Fe3Ir5CoNi in Pm
functional: DFT-r2SCAN
remark: doubtful: the cells may be in different spin or electronic states, so their differences needn't come from the stated change
magnetic moment: 1.05 μB/atom

MnPd4Cu3Ni in Fmm2, at 4 GPa
functional: MACE-MPA-0 (machine-learned potential)
volume: 13.4 Å³/atom

Ge1 S2 Te2 Ti1 in P3̄m1
functional: DFT-HSE06
density of states within about 0.2 eV of the Fermi level: 0.220 states/eV per atom

BaCuSn2 in Cmcm
functional: DFT-PBEsol
formation energy: -0.50 eV/atom